DFT results

When a dilute Si solute in Ti3AlC2 [P63/mmc] is calculated with DFT (r2SCAN), the solution energy of Si on the C site is 1.82 eV, the heat of solution of silicon on the carbon sublattice at the solubility limit is 3.27 eV and the Si_C defect relaxation volume ΔV_rel is 12.4 Å^3.

We ran DFT (r2SCAN) on the dilute limit of Si doping in C2HfNb2 [No. 71] and found that its solution energy of Si on the C site is 1.76 eV, its heat of solution of silicon on the carbon sublattice at the solubility limit is 3.57 eV and its Si_C defect relaxation volume ΔV_rel is 12.1 Å^3.

When the dilute limit of Si doping in Al2C3Ti5 [No. 166] is calculated with DFT (PBEsol), the solution energy of Si on the C site is 1.73 eV, the heat of solution of silicon on the carbon sublattice at the solubility limit is 3.23 eV and the Si_C defect relaxation volume ΔV_rel is 11.5 Å^3.

When the dilute limit of Si doping in C8TaTi7 [No. 225] is calculated with DFT (r2SCAN), the solution energy of Si on the C site is 2.36 eV, the heat of solution of silicon on the carbon sublattice at the solubility limit is 3.02 eV and the Si_C defect relaxation volume ΔV_rel is 10.5 Å^3.

When the dilute limit of Si doping in C4Ta2V3 [No. 12] is calculated with DFT (r2SCAN), the solution energy of Si on the C site is 2.39 eV, the heat of solution of silicon on the carbon sublattice at the solubility limit is 3.29 eV and the Si_C defect relaxation volume ΔV_rel is 10.0 Å^3.

When the dilute limit of Si doping in AlC2Hf4 [No. 63] is calculated with DFT (r2SCAN), the solution energy of Si on the C site is 0.08 eV, the heat of solution of silicon on the carbon sublattice at the solubility limit is 2.08 eV and the Si_C defect relaxation volume ΔV_rel is 14.1 Å^3.